| Crystal | Space group | Case | Theory | Remark | Result |
|---|---|---|---|---|---|
| As substituting for Si at the Σ5 (310)[001] symmetric tilt grain boundary in fluorite CoSi2 | - | one solute atom per 0.89 nm² | r²SCAN | not checked against measurements | solute binding energy at the most stable site relative to a substitutional site in bulk CoSi2, negative if bound -0.73 eV |
| gas-phase reaction CH3CH(CH3)NCHCHNC(CH2)CH3 → CH3C(CH2)NCHCHNH + CH3CHCH2 | - | - | RPBE//PBE0-D3(BJ) | not checked against measurements | reaction enthalpy Δ_rH at T = 298 K 63.3 kJ mol⁻¹ |
| clean W(110) surface | - | tetrakis(dimethylamido)hafnium adsorbed on a full inhibitor layer of butanethiol (bound by BuSH → C4H9* + S* + ½ H2; 2.7 per nm²), less one molecule per cell,, lateral cell area: 1.48 nm² | rev-vdW-DF2//r²SCAN+rVV10 | not checked against measurements; the inhibitors move aside, over an unknown barrier | molecular adsorption energy (negative if bound) -0.96 eV |
| InGaZnO4 | P2/m | vacancy of O next to a vacancy of Zn, Ga and Zn ordered in rows, charge 0, on the O site with 2 Ga at 1.88 to 2.15 Å and 2 Zn at 1.97 Å | r²SCAN | such values missed their lab check | initial-state O 1s core-level binding-energy shift relative to the perfect crystal (single atom 2.4 Å from the defect center, lower value of the 2 inequivalent sites at that distance) -0.82 eV; initial-state ΔE_B(O 1s) w.r.t. perfect crystal (one atom at r = 2.4 Å from defect center, higher-valued of 2 site types at this r) -0.30 eV; O 1s binding energy shift relative to defect-free bulk in the initial-state approximation (single atom 2.6 Å from the defect centre) -0.89 eV; O 1s binding energy shift relative to defect-free bulk in the initial-state approximation (single atom 2.8 Å from the defect centre) -0.97 eV; O 1s binding energy shift relative to defect-free bulk in the initial-state approximation (single atom 2.9 Å from the defect centre) 1.01 eV; initial-state O 1s core-level binding-energy shift relative to the perfect crystal (single atom 3.1 Å from the defect center, lower value of the 2 inequivalent sites at that distance) 0.47 eV |
| Rh2 Si1 | Pnma | (012) face, outer planes as cut: Rh/Rh/Si/Si at depths of 0.0/0.1/0.3/0.5 Å, axes: 5.5 × 3.9 × 7.4 Å | RPBE//rev-vdW-DF2 | not checked against measurements | surface energy γ 1.82 J m⁻² |
| freestanding (101)-oriented ZrO2 thin film 8 cation layers thick, cut from the ferroelectric orthorhombic Pca2_1 phase | - | polar along c, each face carrying 1 H2O per 37 Å² cell, with 1 H⁺ fewer on the positive face and 1 more on the negative face | r²SCAN+rVV10 | not checked against measurements | interlayer relaxation between cation layers 7 and 8 relative to the bulk (numbered from the positive polar surface) -4.5 % |
| the aqueous cleavage of the Si-N bond of Si(NHSiH3)2(NH2)-NHSiH3 (a cluster model of silicon nitride) by HF with H3O⁺ | - | 3 further explicit waters, etchant at 1 mol/L, its parts already together, associative path | PBE0-D3(BJ)/SMD//B3LYP-D4 | this method missed its lab check; the change with temperature is unreliable; probably overstates the barrier, as another protonated group would leave first; ωB97M-V's Si-N barriers are far below those from measured etch rates | log10 of the reaction rate per bond in 1/s from the Eyring equation at 80 °C with the preassociated etchant complex at 1 M 8.1 |
| a free-standing (001) film of 4 cation layers cut from monoclinic (P21/c) HfO2 | - | with 2 H2O taken up on each face per 26 Å² cell | HSE06 on r²SCAN+rVV10 geometries | not checked against measurements | energy with respect to the bulk monoclinic (P21/c) phase and isolated H2O at 0 K 13.2 meV per cation |